Computed values

Crystal & Symmetry & Theory & Result \\
\hline
Sc$_{6}$Fe$_{2}$Co & Immm & DFT-r2SCAN & plasma frequency 1.52 eV; r.m.s. Fermi speed 1.53 ×10⁵ m/s; ρ$_{0}$ × λ 36.5 ×10⁻¹⁶ Ω m²; ω$_{p}$,min 1.38 eV; maximum plasma frequency 1.64 eV; resistivity–mean free path product along the best axis 31.7 ×10⁻¹⁶ Ω m² \\
BaPo & Fm$\bar{3}$m & r2SCAN+rVV10 & VB1–VB2 splitting 0.00 eV \\